C12H8N2Te4 [P-1]
functional: HSE06+D3(BJ)
computed bandgap: 0.00 eV

GePt2S4Se2 [P3m1], at the lattice parameters of SnPt2S4Se2
functional: rev-vdW-DF2
computed bandgap: 0.00 eV

La2PAs [R-3m]
functional: BEEF-vdW
computed bandgap: 0.00 eV

AgPbI3 [Cmcm]
functional: HSE06@PBE
computed bandgap: 2.20 eV